DFT results

Q: What does Vashishta (force field) give for zinc-blende indium phosphide (F4̄3m, No. 216) (+2% biaxial strain in the (001) plane)?
A: The total energy per atom referenced to zero strain is 5.754 meV atom⁻¹ and the half-trace of the in-plane stress tensor (compression negative) is 1.789 GPa.

Q: What does PBE give for MoSi2-type AlAu2 (I4/mmm)?
A: The formation energy per atom is -0.32 eV/atom.
Measurements on AlAu2 (γ) find a formation enthalpy of -104.7 kJ/mol.

Q: What does LDA give for HfZr₂VN₄ (Pmm2, No. 25) (+2.4% uniaxial strain along [010])?
A: The net magnetic moment μ is 0.12 μB/atom.

Task: estimate the rigid-ion Morse (force field) result for Ba₃Ti₂SnO₉ (Amm2, No. 38) (remark: doubtful).
Answer: average volume per atom 13.2 Å³/atom